First-principles data

[In(C₂HO₄)(H₂O)₅]²⁺(aq), octahedral, singlet, ligand bound by 1 carboxyl O, protonated at carboxyl O; ligand, in any protonation state: oxalate; B3LYP-D4/C-PCM with no outer waters; bond length r(O-H) at the H bearing the most positive charge 0.974 Å; ZPE 426.4 kJ/mol; coordination number of In 6
[Mn(C₃H₂O₄)(OH)(H₂O)₃]⁻ in aqueous solution, trigonal bipyramidal, sextet, ligand bound by 1 carboxyl O; ligand, in any protonation state: malonate; B3LYP-D4/C-PCM with no outer waters; bond length r(O-H) at the H bearing the most positive charge 0.971 Å; ZPE 362.3 kJ/mol; coordination number of Mn 5